Cs₂SF₆ (space group R3m, #160) by r²SCAN+rVV10 → ρ 3.90 g/cm³, atomization energy per atom 3.40 eV per atom
V₄AlGeC₂ (space group Pmma, #51) by r²SCAN → mean atomic volume 12 Å3/atom